Simulation summary

When the reaction H* + H* → H2(g) (recombinative desorption) at the two atoms of the upper terrace's last dimer (Si-H and Si-H) on otherwise clean Si(001)-(2×1) with rebonded SB step edges (4.73 nm² surface cell) is calculated with r²SCAN+rVV10 (remark: the steps were kept buckled, though a level form with spins is lower in some methods), the zero-point vibrational energy correction to the barrier height is -0.11 eV.